Simulation summary

According to r²SCAN+rVV10, ZnBe5As2Se3 [#20] has a theoretical direct gap Eg^dir of 1.40 eV.
According to r2SCAN, SnPbAg6Ge6Si2P12 [#8] has a modulus of elasticity in shear of 38 GPa and a Young's modulus (Y) of 98 GPa.